Computed values

According to PBE0-D3(BJ)//ωB97X-D3(BJ), the gas-phase dissociation SnCl2(OH)2 → SnCl2(OH) + OH (remark: not checked against measurements) has a D_0 of 3.49 eV. According to PBE0-D3(BJ)//ωB97X-D3(BJ), the gas-phase dissociation VMe3 → VMe2 + CH3 (remark: not checked against measurements) has a D_0 of 2.24 eV.